{"compound": "tetragonal Pd9Sn2Bi", "space_group": "P4/mmm, #123", "system": "Zn incorporated on the Sn sublattice, 1 in every 4 substituted", "method": "DFT-PBEsol", "substitution energy [eV]": 0.63}
{"compound": "tetragonal Fe6CoSi", "space_group": "P4/mmm, #123", "system": "Al incorporated on the Si sublattice, 1 in every 4 substituted", "method": "PET-OMat-S (machine-learned potential)", "substitution energy [eV]": 0.34}